Compound & System & Method & Remark & Valence band maximum below the vacuum level [eV] \\
\hline
BiSbSeTe$_{2}$ & zinc dopant on an antimony site (Zn$_\text{Sb}$) in a sheet, 14.3% Zn doping & HSE06 & doubtful & 5.67 \\